Calculated properties

DFT-r2SCAN predicts that zinc blende ScN has a longitudinal speed of sound in a polycrystal of 7.934 km/s, a transverse speed of sound in a polycrystal of 3.755 km/s and an elastic Debye temperature of 515.0 K. When ScN (Fm-3m) is measured, the Debye temperature is 721 K.
DFT (LDA) gives zinc blende HgS a longitudinal speed of sound in a polycrystal of 3.356 km/s, a transverse speed of sound in a polycrystal of 1.428 km/s and an elastic Debye temperature of 165.0 K. As measured, HgS (cinnabar, P3121) has a longitudinal speed of sound of 2.4 km/s and a transverse speed of sound of 1.27 km/s. As measured, HgS (phase not stated) has a Debye temperature of 152 K (calorimetric, extrapolated to 0 K).
DFT-PBEsol gives B1 PbSe a longitudinal speed of sound in a polycrystal of 3.358 km/s, a transverse speed of sound in a polycrystal of 1.904 km/s and an elastic Debye temperature of 206.6 K. In experiments on it, the longitudinal speed of sound is 3200 m/s (300 K, ultrasonic pulse-echo), the transverse speed of sound is 1.76 km/s (NaCl type) and the Debye temperature is 156 K (0 K).
DFT (LDA) gives FeCo2Ir2ZnGa2 (P4/mmm, tetragonal) (superlattice with 2/2 periodicity) a longitudinal speed of sound in a polycrystal of 5.400 km/s, a transverse speed of sound in a polycrystal of 2.796 km/s and an elastic Debye temperature of 406.5 K.